Crystal & Symmetry & Case & Method & Remark & Result \\
\hline
Al1 Ni1 Ti2 & I4/mmm & - & r2SCAN & - & lattice parameter a 4.140 Å; c-axis lattice parameter 13.54 Å; calculated density 5.191 g/cm³; avg. NN distance r$_{NN}$ 2.597 Å; minimum nearest-neighbour distance 2.515 Å \\
Cs1 F4 Mn1 & P4/n & neutral manganese vacancy, 24-atom cell & LDA & doubtful: the cell, or its vacuum, may be too small for this result & computed electronic gap between occupied and empty levels 0.076 eV \\
ordered In$_{0.375}$Al$_{0.625}$P & R3m & sulfur dopant on a phosphorus site (site 1 of 8), 1 in 24 & r2SCAN+SOC & - & computed largest spacing between adjacent energy levels near the Fermi level 1.288 eV; computed electronic gap between occupied and empty levels 0.000 eV \\
Al3 N2 P1 & Cm & neutral aluminum vacancy (site 2 of 6), 36-atom cell, from the pure elements & SOGGA & - & E$_f$ 4.07 eV \\
C1 S3 Y4 & I4/mmm & (100)-oriented surface, 13.4 Å film & vdW-DF3-opt2 & - & electron work function 2.74 eV \\
Al1 Ba1 Ga1 & P$\bar{6}$m2 & (11$\bar{2}$0)-oriented surface, 8.9 Å film & PBEsol & doubtful & DOS within ~0.2 eV of E$_F$ 0.651 states/eV per atom \\
MgY3N & R-3c & (10-10) surface, 5.9 Å film & HSE06 & doubtful: it includes the strain energy of another functional's geometry & γ$_{surf}$ 1.15 J/m2 \\
Ag1 Ba1 Pd1 Zn1 & - & (11-20) film, about 9 Å thick, with Cu for the outermost Ag & PBEsol & - & DOS within ~0.2 eV of E$_F$ 0.391 states/eV per atom \\
La3Bi7 & Cmmm & (010) surface, 13.1 Å film & HSE06 & - & DOS within ~0.2 eV of E$_F$ 0.459 states/eV per atom \\
Bi2 S1 Sb2 Te5 & Cm & sheet, 1 layer & rev-vdW-DF2 & - & computed energy band gap 0.67 eV \\
Ge6 Mg1 Rh4 & I$\bar{4}$2m & neutral nitrogen interstitial, 33-atom cell & HSE06 & - & DOS within ~0.4 eV of E$_F$ 0.160 states/eV per atom \\
bismuth monotelluride & P$\bar{3}$m1 & yttrium dopant on a bismuth site (site 3 of 3), 1 in 18 & MACE-MPA-0 (machine-learned potential) & doubtful: it includes the strain energy of another functional's geometry & energy of substitution -0.61 eV \\
Cd3 In3 Pd2 & Amm2 & - & r2SCAN & - & cell volume per atom 20.8 Å³ per atom \\
Ir5 Rh1 Ti2 & I4/mmm & - & optPBE-vdW & - & DOS within ~0.4 eV of E$_F$ 0.809 states/eV per atom; alloy formation enthalpy from the Pm$\bar{3}$m parent compounds TiIr$_3$ and TiRh$_3$ -2.782 meV/atom \\
γ-lead tetragermanate & - & neutral germanium vacancy (site 1 of 3), 28-atom cell & HSE06 & - & computed largest spacing between adjacent energy levels near the Fermi level 2.572 eV; computed electronic gap between occupied and empty levels 0.357 eV; net spin magnetisation per cell 0.000 Bohr magnetons; max. atomic spin moment m$_s$ 0.336 Bohr magnetons \\
As4 Be2 Si1 Sn1 & I$\bar{4}$ & gallium dopant on a beryllium site (site 2 of 2), 1 in 10 & r2SCAN+SOC & doubtful: it includes the strain energy of another functional's geometry & energy of substitution 0.93 eV \\